Crystal & Space group & Case & experimental value & Theory & Remark & Result \\
\hline
In$_2$GaTe$_2$Se & I4mm, tetragonal & - & - & r2SCAN+D3(BJ) & - & mean density of states in a window of roughly ±0.4 eV centred on E$_F$ 0.413 states/eV per atom \\
Ti6IrPd & Pm-3 & Ag substituting for Ir, 1 in 4 & - & r2SCAN+rVV10 & - & mean density of states in a window of roughly ±0.4 eV centred on E$_F$ 1.242 states/eV per atom \\
InPbClI$_2$ & Cmcm, orthorhombic & atomically thin sheet, 2 monolayers & - & DFT-LDA & - & ionisation energy 5.65 eV \\
La2Y2Sc2O9 & Cm & - & - & HSE06 hybrid DFT & doubtful: this method may have relaxed the cell to another structure than the given one & theoretical widest DOS gap near the Fermi level E$_F$ 4.950 eV; theoretical energy separation between the highest filled and lowest empty states 4.950 eV \\
ordered Si$_{0.5}$Sn$_{0.5}$ & Pm, monoclinic & bismuth substituting for tin (site 3 of 6), site fraction 1/12 & - & r2SCAN meta-GGA & - & lattice constant a 7.388 angstrom; length of lattice vector b 4.254 angstrom; c-axis lattice parameter 10.45 angstrom; mean dopant–neighbour distance over the 4 closest atoms 2.822 angstrom; volume change per atom 1.081 % \\
TiCoNiGa & F$\bar{4}$3m, cubic & - & - & MACE-MPA-0 (machine-learned potential) & without LO-TO splitting & highest phonon wavenumber at q = 0 (without LO–TO splitting) 226 cm^-1 \\
NbPt$_3$Al$_2$(101) & P4/mmm, tetragonal & t$_{film}$ = 5.5 Å & - & r2SCAN meta-GGA & - & mean nearest-neighbour distance 2.521 angstrom; height difference between the highest and lowest nuclei in the film 4.467 angstrom; shortest interatomic distance d$_{min}$ 2.473 angstrom \\
InGa$_3$P$_3$As & Cm, monoclinic & - & - & PBEsol0 & - & theoretical widest DOS gap near the Fermi level E$_F$ 2.420 eV; theoretical energy separation between the highest filled and lowest empty states 2.420 eV \\
Hf$_9$Ta$_2$NbO$_3$ & P$\bar{3}$m1, trigonal & - & - & SevenNet-l3i5 (machine-learned potential) & - & average volume per atom 17.4 A^3/atom \\
SrCa3Cu4 & P3m1 & Ag substituting for Cu (site 2 of 4), 1 in 16 & - & DFT (PBEsol) & - & substitutional energy -0.09 eV \\
Ba4SnP & P4/mmm & neutral P vacancy, 24-atom cell & - & HISS & - & mean density of states in a window of roughly ±0.4 eV centred on E$_F$ 0.514 states/eV per atom \\
Zr5NiPt2 & P-4m2 & - & - & DFT (PBEsol) & - & mean density of states in a window of roughly ±0.4 eV centred on E$_F$ 0.898 states/eV per atom \\
Ni$_5$InSe & P4/mmm, tetragonal & iodine substituting for selenium, site fraction 1/4 & - & r2SCAN meta-GGA & - & mean density of states in a window of roughly ±0.4 eV centred on E$_F$ 0.640 states/eV per atom \\
ScVAu$_4$ & P4/mmm, tetragonal & neutral scandium vacancy, 24-site supercell, all Δμ = 0 relative to the elemental phases & - & PET-OMat-S (machine-learned potential) & - & E$_{form}$ 3.14 eV \\
In$_8$Te$_2$Se$_3$S$_3$ & Pm, monoclinic & neutral hydrogen in an interstitial position, supercell size: 32 atoms & - & N12 & doubtful: the moment doesn't fit the electron count, so bands are partly filled on this k-mesh & theoretical widest DOS gap near the Fermi level E$_F$ 0.353 eV; theoretical energy separation between the highest filled and lowest empty states 0.000 eV \\
SnGeTe2 & C2 & neutral Ge vacancy (site 2 of 3), 36-atom cell, from the pure elements & - & r2SCAN+SOC & doubtful: it includes the strain energy of another functional's geometry & E$_{form}$ -0.02 eV \\
Ba$_2$SrFeO$_6$ & I4/m, tetragonal & - & - & MS-PBEl & - & mean density of states in a window of roughly ±0.4 eV centred on E$_F$ 0.399 states/eV per atom; spin polarization near the Fermi level -89.15 %; highest spin moment of any atom 2.351 μB \\
BaTa$_2$Se$_2$S$_4$ & Cm, monoclinic & - & - & r2SCAN meta-GGA & - & average volume per atom 28.0 A^3/atom \\
RbKPt$_2$O$_4$ & Amm2, orthorhombic & - & - & MACE-MPA-0 (machine-learned potential) & - & ΔE$_f$ -1.07 eV atom⁻¹ \\
Au$_2$Cu$_2$SnBi(100) & I4mm, tetragonal & t$_{film}$ = 6.3 Å & - & HSE06 hybrid DFT & - & theoretical band gap 0.00 eV \\
chalcopyrite CuGaS2 & I-42d & - & band gap 2.43 eV & DD-PBE0 & - & theoretical widest DOS gap near the Fermi level E$_F$ 1.887 eV; theoretical energy separation between the highest filled and lowest empty states 1.887 eV \\
Ta$_4$NbW(110) & P4/mmm, tetragonal & t$_{film}$ = 9.2 Å & - & r2SCAN+SOC & - & surface energy σ 2.62 J/m^2 \\
Ti$_7$WCu$_8$ & Amm2, orthorhombic & neutral titanium vacancy (site 2 of 5), supercell size: 32 atoms & - & HSE06 hybrid DFT & - & mean density of states in a window of roughly ±0.4 eV centred on E$_F$ 0.514 states/eV per atom \\
YInV$_2$O$_8$(100) & I$\bar{4}$m2, tetragonal & t$_{film}$ = 10.5 Å & - & HISS & - & EA 4.09 eV \\